DFT results

SevenNet-0 (machine-learned potential) gives the Hf-Mn-Fe compound Hf$_{5}$Mn$_{4}$Fe (No. 123) a C11 of 240.4 GPa, a C12 of 133.4 GPa, a C13 of 129.7 GPa, a C33 of 227.8 GPa and a C44 of -13.75 GPa.
PET-MAD-S 1.6 (machine-learned potential) gives the Ba-Pt-Pd-In compound BaPtPdIn$_{2}$ (No. 129) a C11 of 110.2 GPa, a C12 of 46.45 GPa, a C13 of 67.02 GPa, a C33 of 103.6 GPa and a C44 of 0.17 GPa.
SevenNet-0 (machine-learned potential) predicts that thallium manganese tin chloride (Tl$_{2}$MnSnCl$_{6}$) (No. 148) (remark: not the ground state) has a C11 of 34.37 GPa, a C12 of 35.44 GPa, a C13 of 20.86 GPa, a C33 of 33.50 GPa and a C44 of -8.21 GPa.
SevenNet-l3i5 (machine-learned potential) gives molybdenum cobalt nickel silicide (Mo$_{2}$CoNi$_{2}$Si$_{4}$) (No. 164) a C11 of 266.8 GPa, a C12 of 200.2 GPa, a C13 of 173.3 GPa, a C33 of 272.2 GPa and a C44 of -11.63 GPa.
EAM (force field) predicts that TaPd2Cu (I4/mmm) (remark: doubtful: it relaxed to a cell whose proportions differ from the given one's by over 8%) has a C11 of 237.1 GPa, a C12 of 244.5 GPa, a C13 of 161.3 GPa, a C33 of 233.3 GPa and a C44 of 58.84 GPa.
DFT (PBEsol) predicts that PdSnF6 (P-31c) (remark: doubtful: the cell is unstable against strain in DFT) has a C11 of 47.42 GPa, a C12 of 17.42 GPa, a C13 of 29.88 GPa, a C33 of 75.51 GPa and a C44 of -96.37 GPa.
PET-OMat-S (machine-learned potential) predicts that In12SeS3 (R-3m) has a C11 of 33.35 GPa, a C12 of 15.41 GPa, a C13 of 20.91 GPa, a C33 of 44.09 GPa, a C44 of 6.04 GPa and an ω$_{max}$(Γ) of the simulation cell of 133.4 1/cm.
SevenNet-0 (machine-learned potential) gives MnAl3 (Fmmm) a C11 of 87.79 GPa, a C12 of 98.34 GPa, a C13 of 55.44 GPa, a C33 of 125.4 GPa and a C44 of 37.15 GPa.
MACE-MPA-0 (machine-learned potential) gives titanium indium antimonide (Ti$_{6}$InSb$_{2}$) (No. 189) a C11 of 136.8 GPa, a C12 of 143.1 GPa, a C13 of 104.7 GPa, a C33 of 107.7 GPa and a C44 of 60.04 GPa.
DFT (PBEsol) predicts that CoNi3 (R-3m) (remark: doubtful: a label or description may not fit the structure that was computed) has a C11 of 421.0 GPa, a C12 of 159.2 GPa, a C13 of 127.3 GPa, a C33 of 441.4 GPa and a C44 of 98.03 GPa.
PET-OMat-S (machine-learned potential) predicts that the Ti-Nb-Mo compound Ti$_{2}$Nb$_{5}$Mo (No. 139) has a C11 of 174.2 GPa, a C12 of 166.3 GPa, a C13 of 125.5 GPa, a C33 of 188.2 GPa and a C44 of -10.94 GPa.
PET-OMAD-S (machine-learned potential) gives yttrium niobium selenide (YNbSe$_{4}$) (No. 88) (remark: doubtful: the cell is unstable against strain in DFT) a C11 of 88.77 GPa, a C12 of 59.18 GPa, a C13 of 42.85 GPa, a C33 of 74.61 GPa and a C44 of 2.77 GPa.
DFT (PBEsol) gives Cl$_{2}$FRb (No. 123) a C11 of 29.47 GPa, a C12 of 12.59 GPa, a C13 of 5.84 GPa, a C33 of 92.32 GPa and a C44 of -0.24 GPa.
PET-OMat-S+D3(BJ) (machine-learned potential) gives AgSbGa2S5 (P3m1) a C11 of 60.01 GPa, a C12 of 27.94 GPa, a C13 of 18.74 GPa, a C33 of 57.75 GPa and a C44 of -4.76 GPa.
EAM (force field) predicts that the Zr-Pd-Al compound ZrPd$_{4}$Al$_{3}$ (No. 166) (remark: doubtful: it relaxed to a cell whose proportions differ from the given one's by over 8%) has a C11 of 140.2 GPa, a C12 of 76.55 GPa, a C13 of 56.53 GPa, a C33 of 163.9 GPa and a C44 of 10.40 GPa.
SevenNet-0 (machine-learned potential) predicts that Ag$_{5}$F$_{4}$S (No. 87) has a C11 of 58.56 GPa, a C12 of 48.21 GPa, a C13 of 33.65 GPa, a C33 of 64.58 GPa and a C44 of -4.19 GPa.
DFT (PBEsol) predicts that BaAl2O4 (P6322) (remark: doubtful: the cell is unstable against strain in DFT) has a C11 of 141.1 GPa, a C12 of 65.97 GPa, a C13 of 49.23 GPa, a C33 of 214.7 GPa and a C44 of -12.68 GPa.
PET-OMat-S (machine-learned potential) gives gadolinium nickel oxide (GdNiO$_{3}$) (No. 167) a C11 of 144.7 GPa, a C12 of 233.7 GPa, a C13 of 95.18 GPa, a C33 of 244.8 GPa and a C44 of 71.92 GPa.
HSE06 hybrid DFT predicts that barium zirconium oxide (BaZrO$_{3}$) (No. 140) has a C11 of 280.3 GPa, a C12 of 95.30 GPa, a C13 of 93.15 GPa and a C33 of 321.9 GPa.
PET-OMAD-S (machine-learned potential) predicts that KAuCl2 (P63/mmc) has a C11 of 11.39 GPa, a C12 of 9.66 GPa, a C13 of 10.94 GPa, a C33 of 21.06 GPa and a C44 of -1.65 GPa.
PET-OMat-S (machine-learned potential) gives BaFeP (P4/nmm) a C11 of 111.5 GPa, a C12 of 11.61 GPa, a C13 of 0.81 GPa, a C33 of 1.31 GPa and a C44 of 0.20 GPa.
SevenNet-0 (machine-learned potential) gives RhIn6 (P4/mmm) (remark: doubtful: it relaxed to a cell whose proportions differ from the given one's by over 8%) a C11 of 66.62 GPa, a C12 of 48.36 GPa, a C13 of 43.89 GPa, a C33 of 57.84 GPa and a C44 of -5.23 GPa.
MACE-MPA-0 (machine-learned potential) predicts that the Pt-Ni-Cu-Al compound PtNi$_{2}$CuAl$_{2}$ (No. 99) has a C11 of 162.6 GPa, a C12 of 164.1 GPa, a C13 of 162.3 GPa, a C33 of 224.4 GPa and a C44 of 106.3 GPa.
r2SCAN meta-GGA gives magnesium zinc tin selenide (MgZn$_{2}$SnSe$_{4}$) (No. 121) (remark: doubtful: the cell is unstable against strain in DFT) a C11 of 59.63 GPa, a C12 of 45.23 GPa, a C13 of 44.69 GPa, a C33 of 68.04 GPa and a C44 of -38.71 GPa.
MACE-MPA-0 (machine-learned potential) gives copper indium antimonide (CuIn$_{6}$Sb$_{2}$) (No. 189) a C11 of 48.31 GPa, a C12 of 52.45 GPa, a C13 of 34.68 GPa, a C33 of 43.31 GPa and a C44 of 8.94 GPa.
DFT (PBEsol) predicts that rubidium lithium bromide (RbLiBr$_{2}$) (No. 129) (remark: doubtful: the cell is unstable against strain in DFT) has a C11 of 16.32 GPa, a C12 of 33.18 GPa, a C13 of 4.88 GPa, a C33 of 32.34 GPa and a C44 of 4.63 GPa.
HSE06 hybrid DFT predicts that hexagonal SrNiO3 (P63/mmc) (remark: doubtful: the cell is unstable against strain in DFT) has a C11 of 185.9 GPa, a C12 of 61.80 GPa, a C13 of 36.45 GPa, a C33 of 303.3 GPa and a C44 of -17.39 GPa.
r2SCAN meta-GGA predicts that titanium tantalum germanide (TiTa$_{5}$Ge$_{3}$) (No. 146) (remark: doubtful: the cell is unstable against strain in DFT) has a C11 of 173.8 GPa, a C12 of 143.3 GPa, a C13 of 146.6 GPa, a C33 of 262.1 GPa and a C44 of 70.88 GPa.
SevenNet-l3i5 (machine-learned potential) gives the Y-Sc-Pd compound YScPd$_{2}$ (No. 225) a C11 of 124.5 GPa, a C12 of 85.35 GPa and a C44 of -204.1 GPa.
DFT (PBEsol) predicts that SrCaTi2F12 (R-3m) (remark: doubtful: the cell is unstable against strain in DFT) has a C11 of 74.64 GPa, a C12 of 76.59 GPa, a C13 of 45.59 GPa, a C33 of 105.2 GPa and a C44 of 6.80 GPa.
Experiment gives OZn (P63mc) a C11 of 210 GPa (single crystal) and a C33 of 210.9 GPa (single crystal). WC predicts that zincite (OZn) has a C11 of 222.0 GPa and a C33 of 214.8 GPa.
MACE-MPA-0 (machine-learned potential) predicts that the Ag-In compound Ag$_{7}$In$_{6}$ (No. 166) has a C11 of 69.28 GPa, a C12 of 43.62 GPa, a C13 of 39.57 GPa, a C33 of 80.41 GPa and a C44 of -1.24 GPa.